Computed values

crystal, system, method, remark, core-level Hf 4f7/2 binding-energy shift (relative to Hf bonded to 4 N in gaseous Hf(NEt2)4) [eV]
hydroxylated (-111) surface of monoclinic HfO2 with 2.3 terminal and 2.3 bridging OH groups per nm², "Hf atom (in C12H30HfN3; bonded to 3 N and C, and to 2 O of the surface) of the adsorbed product of the step O-H* + Hf(NEt2)4 → O-Hf(NEt2)3* + HNEt2, adsorbed at a surface density of 0.76 × 10¹⁴ per cm²", HSE06 ΔSCF on r2SCAN+rVV10 geometries, not checked against measurements; the product may have lower forms; less sure for a transition metal in a compound, 0.61